{"compound": "HfSSe/HfS₂ heterobilayer (top/bottom) in AbC/AcB stacking, upper layer S-Hf-Se bottom to top", "system": "stacking written from the bottom layer up, anion sites capitalized, lattice mismatch fully accommodated by strain", "method": "r²SCAN+rVV10", "remark": "not checked against measurements", "van der Waals gap (distance between facing atomic planes) [Å]": 3.095, "electrostatic potential offset between vacuum plateaus (top minus bottom) [mV]": -8.6, "interlayer shear mode frequency in the rigid-layer approximation [cm^-1]": 12.7, "out-of-plane rigid-layer mode frequency [cm^-1]": 29.3, "areal density of electrons transferred from the bottom to the top layer [×10¹² cm⁻²]": -0.74}
{"compound": "AbA BcB-stacked Janus bilayer MoSSe (Se-Mo-S/S-Mo-Se)", "system": "out-of-plane pressure of 4 GPa, stacking labeled bottom to top, anions in uppercase", "method": "r²SCAN+rVV10", "remark": "not checked against measurements", "van der Waals gap (distance between facing atomic planes) [Å]": 2.734, "electrostatic potential offset between vacuum plateaus (top minus bottom) [mV]": -118.6, "interlayer shear mode frequency in the rigid-layer approximation [cm^-1]": 29.2, "out-of-plane rigid-layer mode frequency [cm^-1]": 52.3, "VB1–VB2 splitting at K [meV]": 125, "mean on-site electrostatic potential of the top layer with respect to that of the bottom layer [mV]": -116.0}
{"compound": "ZrSSe monolayer on a GaSe monolayer in AbbA BcA stacking, with ZrSSe ordered Se-Zr-S from the bottom", "system": "stacking written from the bottom layer up, anion sites capitalized, lattice mismatch fully accommodated by strain", "method": "r²SCAN+rVV10", "remark": "not checked against measurements", "van der Waals gap (distance between facing atomic planes) [Å]": 3.196, "electrostatic potential offset between vacuum plateaus (top minus bottom) [mV]": -24.0, "interlayer shear mode frequency in the rigid-layer approximation [cm^-1]": 15.5, "out-of-plane rigid-layer mode frequency [cm^-1]": 29.9, "areal density of electrons transferred from the bottom to the top layer [×10¹² cm⁻²]": 2.56}
{"compound": "bilayer of α-In2Se3-type Al2Se3 (fourfold side down) in AbBcA BaAcB stacking", "system": "anion positions in capital letters, lowest atomic plane first", "method": "r²SCAN+rVV10", "remark": "rough, as the gap is nearly or fully closed", "van der Waals gap (distance between facing atomic planes) [Å]": 3.343, "interlayer shear mode frequency in the rigid-layer approximation [cm^-1]": 13.2, "out-of-plane rigid-layer mode frequency [cm^-1]": 25.7}
{"compound": "bilayer of GaSe-type GaInS2 (S-In-Ga-S from the bottom) on PtSe2 in AbC AbbA stacking", "system": "stacking written from the bottom layer up, anion sites capitalized, lattice mismatch fully accommodated by strain", "method": "optB86b-vdW", "remark": "not checked against measurements; sensitive to the choice of valence shells", "van der Waals gap (distance between facing atomic planes) [Å]": 2.913}
{"compound": "AbA BcB-stacked Janus bilayer WSSe (S-W-Se/Se-W-S)", "system": "out-of-plane pressure of 8 GPa, stacking labeled bottom to top, anions in uppercase", "method": "r²SCAN+rVV10", "remark": "not checked against measurements", "van der Waals gap (distance between facing atomic planes) [Å]": 2.783, "electrostatic potential offset between vacuum plateaus (top minus bottom) [mV]": -107.6, "interlayer shear mode frequency in the rigid-layer approximation [cm^-1]": 29.0, "out-of-plane rigid-layer mode frequency [cm^-1]": 52.5, "VB1–VB2 splitting at K [meV]": 147, "mean on-site electrostatic potential of the top layer with respect to that of the bottom layer [mV]": -103.8}